Simulation summary

We ran HSE06-D3(BJ)//r2SCAN+rVV10 on the reaction SiH4(g) + H* → SiH3* + H2(g) (exchange with a surface group; the molecule's Si atom gives one of its own H atoms to the leaving group, and takes the surface's) at a surface N adatom on H-terminated GaN(0001)-(2×2) with N adatoms (1.05 nm² simulation cell) (remark: not checked against measurements) and found that its adsorption energy of the reactant before it reacts (negative values mean binding) is -0.34 eV and its reaction energy from separated reactants to separated products is -0.56 eV.

When the reaction SiH3CH3(g) → SiH2CH3* + H* (dissociative adsorption) at the two atoms of one dimer (bare Si and bare Si) on bromine-passivated (2×1) reconstruction of the silicon (001) surface, outside the reaction site (2.36 nm² simulation cell) is calculated with RPBE//r2SCAN+rVV10 (remark: not checked against measurements), the adsorption energy of the reactant before it reacts (negative values mean binding) is -0.01 eV and the energy of the product relative to the separated reactants is -1.51 eV.

We ran r2SCAN+rVV10 on the reaction O-Si(nPr)Cl2* + H2O → O-Si(nPr)Cl(OH)* + HCl (co-reactant's ligand exchange; following O-H* + Si(nPr)Cl3 → O-Si(nPr)Cl2* + HCl; the grafted Si is bonded to one O of the surface) on amorphous SiO$_2$ with 4.1×10¹⁴ OH/cm² (1.45 nm² simulation cell) (remark: not checked against measurements; one patch of a glass that a learned potential made) and found that its adsorption energy of the reactant before it reacts (negative values mean binding) is -0.58 eV, its reaction energy from separated reactants to separated products is -0.21 eV, its E$_{rxn}$ with the gaseous product still adsorbed, relative to the separated reactants is -0.45 eV and its desorption energy of the gaseous product is 0.24 eV.

When the reaction (O)2Al(OiPr)* + H2O → (O)2Al(OH)* + iPrOH (co-reactant's ligand exchange; following O-H* + AlMe2(OiPr) → O-AlMe(OiPr)* + CH4 and then O-H* + O-AlMe(OiPr)* → (O)2Al(OiPr)* + CH4; the grafted Al is bonded to one Al, two O and one OH of the surface) on hydroxylated alpha-Al$_2$O$_3$ (0001) surface with 15.3 bridging OH groups per square nanometre (1.37 nm² simulation cell) is calculated with rev-vdW-DF2//r2SCAN+rVV10 (remark: not checked against measurements), the adsorption energy of the reactant before it reacts (negative values mean binding) is -0.71 eV, the reaction energy from separated reactants to separated products is 0.13 eV, the E$_{rxn}$ with the gaseous product still adsorbed, relative to the separated reactants is -0.47 eV and the desorption energy of the gaseous product is 0.60 eV.